DFT (r2SCAN) run on RbSnH₂ (C2, monoclinic), with the lattice vectors of RbGeH₂ finished: computed E_g (direct) = 2.412 eV
hybrid DFT (HSE06) run on Zr4PtZn (Cmmm) finished: volume = 20.2 Å³/atom